First-principles data

| Crystal | Symmetry | System | Theory | Remark | Result | observed |
|---|---|---|---|---|---|---|
| Al1 As1 P1 Tl1 | P3m1, no. 156 | - | MACE-MPA-0 (machine-learned potential) | - | lowest zone-center optical phonon frequency (negative if imaginary) 62.96 cm^-1 | - |
| MgCuO2 | Pmn21 | - | SevenNet-0 (machine-learned potential) | - | lowest zone-center optical phonon frequency (negative if imaginary) 65.95 cm^-1 | - |
| Cd1 Mg1 S4 Zn2 | P3m1, no. 156 | - | MACE-MPA-0 (machine-learned potential) | - | lowest zone-center optical phonon frequency (negative if imaginary) 34.42 cm^-1 | - |
| As2 Nb3 Sb2 Ta1 | Pmm2, no. 25 | - | PET-OMat-S (machine-learned potential) | - | lowest zone-center optical phonon frequency (negative if imaginary) 56.29 cm^-1 | - |
| S2 W1 | P6_3/mmc, no. 194 | +3.6% (0001) biaxial strain | PET-OMat-S+D3(BJ) (machine-learned potential) | - | lowest zone-center optical phonon frequency (negative if imaginary) 22.39 cm^-1 | - |
| Ge1 Si7 | Pmm2, no. 25 | strained +1.5% in shear between [100] and [010] | AM05 | - | lowest zone-center optical phonon frequency (negative if imaginary) 104.3 cm^-1 | - |
| C1 N2 Ta1 V2 | Amm2, no. 38 | - | MACE-MPA-0 (machine-learned potential) | - | lowest zone-center optical phonon frequency (negative if imaginary) 120.6 cm^-1 | - |
| InScN2 | P3m1 | - | DFT-PBEsol | - | lowest zone-center optical phonon frequency (negative if imaginary) 78.47 cm^-1 | - |
| AlGaAs2 | P-4m2 | on the lattice of AlGaP2 | DFT (LDA) | - | lowest zone-center optical phonon frequency (negative if imaginary) 56.31 cm^-1 | - |
| C1 Mo2 N2 Zr1 | I4/mmm, no. 139 | - | PET-OMat-S (machine-learned potential) | - | lowest zone-center optical phonon frequency (negative if imaginary) 56.83 cm^-1 | - |
| TaMn2 Laves phase | - | (0001) biaxial strain, ε_∥ = +1.6%, ε_⊥ = 0 | DFT-PBEsol | - | lowest zone-center optical phonon frequency (negative if imaginary) 71.21 cm^-1 | - |
| As5 In6 P1 | P3m1, no. 156 | +2.4% (0001) biaxial strain | DFT-PBEsol | doubtful: differences from other cells or methods may come from unequal k-meshes, smearings or other settings | lowest zone-center optical phonon frequency (negative if imaginary) 28.04 cm^-1 | - |
| 1T-HfS2 | - | (0001) biaxial strain, ε_∥ = +1.6%, ε_⊥ = 0 | PBE+D3(BJ) | - | lowest zone-center optical phonon frequency (negative if imaginary) 147.4 cm^-1; average ε_∞ 8.528; orientationally averaged refractive index in the long-wavelength limit 2.920 | unstrained HfS2 (CdI2 type, P-3m1): electronic permittivity = 5.3 (in the basal plane, 298 K, infrared reflectance); unstrained HfS2 (P-3m1): refractive index = 2.49 |
| GeSi3 | P3m1 | - | rSCAN | - | lowest zone-center optical phonon frequency (negative if imaginary) 94.39 cm^-1 | - |
| Al1 Ga2 O6 Sc1 | R3, no. 146 | - | MACE-MPA-0 (machine-learned potential) | - | lowest zone-center optical phonon frequency (negative if imaginary) 157.8 cm^-1 | - |
| F2 Hg1 | P4_2/mnm, no. 136 | - | PBEsol+D3 | doubtful: it relaxed to a cell whose proportions differ from the given one's by over 8% | lowest zone-center optical phonon frequency (negative if imaginary) -54.10 cm^-1 | - |
| Ga1 Pb2 | I4/mmm, no. 139 | - | MACE-MPA-0 (machine-learned potential) | - | lowest zone-center optical phonon frequency (negative if imaginary) 27.93 cm^-1 | - |
| NbMoN2 | P-3m1 | - | DFT-PBEsol | - | lowest zone-center optical phonon frequency (negative if imaginary) 198.3 cm^-1 | - |
| As1 Cl1 Ga1 Li1 | I2_12_12_1, no. 24 | (010) biaxial strain, ε_∥ = +2%, ε_⊥ = 0 | DFT-PBE | - | lowest zone-center optical phonon frequency (negative if imaginary) 37.72 cm^-1 | - |
| Mn2 Ni1 | I4/mmm, no. 139 | - | DFT-PBE | not the ground state | lowest zone-center optical phonon frequency (negative if imaginary) 160.2 cm^-1 | - |
| Al1 N1 | F-43m, no. 216 | (111) biaxial strain, ε_∥ = +2%, ε_⊥ = 0 | vdW-DF-C09 | - | lowest zone-center optical phonon frequency (negative if imaginary) 610.0 cm^-1 | - |
| C1 Hf2 Si1 | Pmc2_1, no. 26 | - | PET-OMAD-S (machine-learned potential) | - | lowest zone-center optical phonon frequency (negative if imaginary) 104.7 cm^-1 | - |
| spinel V3O4 | - | - | MACE-MPA-0 (machine-learned potential) | - | lowest zone-center optical phonon frequency (negative if imaginary) -62.07 cm^-1 | - |
| Ga3AlAs2Sb2 | Cm | - | DFT-r2SCAN | - | lowest zone-center optical phonon frequency (negative if imaginary) 53.52 cm^-1 | - |
| Ge2 S5 Sb1 Sc1 | P3m1, no. 156 | - | rVV10 | - | lowest zone-center optical phonon frequency (negative if imaginary) -41.66 cm^-1 | - |
| MoS2 | - | sheet, -0.5% uniaxial strain along a shortest lattice vector | non-SCC DFTB+LJ (tight binding) | - | lowest zone-center optical phonon frequency (negative if imaginary) 479.4 cm^-1 | - |
| Ga3Al3NSb5 | P3m1 | - | PET-OMAD-S (machine-learned potential) | - | lowest zone-center optical phonon frequency (negative if imaginary) -99.63 cm^-1 | - |
| Be3 Cd1 O4 | Pm, no. 6 | - | DFT-PBEsol | - | lowest zone-center optical phonon frequency (negative if imaginary) 113.8 cm^-1; average ε_∞ 3.924; orientationally averaged refractive index in the long-wavelength limit 1.981 | - |
| Al1 In2 N4 Y1 | I4/mmm, no. 139 | external pressure of 4 GPa | MACE-MPA-0+D3(BJ) (machine-learned potential) | - | lowest zone-center optical phonon frequency (negative if imaginary) -318.1 cm^-1 | - |
| Cu1 I1 Lu1 Sb1 | P3m1, no. 156 | - | PET-OMat-S+D3(BJ) (machine-learned potential) | - | lowest zone-center optical phonon frequency (negative if imaginary) 25.95 cm^-1 | - |
| Na1 O2 Rh1 | Fd-3m, no. 227 | - | revPBE | - | lowest zone-center optical phonon frequency (negative if imaginary) 166.7 cm^-1 | - |
| Co3 Fe2 Pd3 | P4mm, no. 99 | - | PET-OMat-S (machine-learned potential) | - | lowest zone-center optical phonon frequency (negative if imaginary) 110.8 cm^-1 | - |